DFT results

the reaction Si(CH3)2(N(C(CH3)(NCH3))(CH3))* → Me-amd* + Si(CH3)2* on Ru(0001), Me-amd: N,N'-dimethylacetamidinate by harmonic transition-state theory on r2SCAN+rVV10//rev-vdW-DF2 (remark: the same calculation in rev-vdW-DF2 missed its lab check on barriers) => log10(k_f/s⁻¹) at 200 °C 9.8, log10(k_f/s⁻¹) at 300 °C 10.6, log10(k_f/s⁻¹) at 400 °C 11.1, log10 of the site-normalized backward rate constant in s⁻¹ at unit coverages, 300 °C 6.1
decomposition of surface-bound CH2CCH2 to surface-bound CH2CCH and hydrogen adatom on Mo(321) by harmonic transition-state theory on optB88-vdW//rev-vdW-DF2 (remark: the same calculation in rev-vdW-DF2 missed its lab check on barriers) => log10(k_f/s⁻¹) at 200 °C 9.8, log10(k_f/s⁻¹) at 300 °C 10.4, log10(k_f/s⁻¹) at 400 °C 10.8, log10 of the site-normalized backward rate constant in s⁻¹ at unit coverages, 300 °C 2.5, log10 of the probability of reaction per surface impingement from the gas at 300 °C 0.0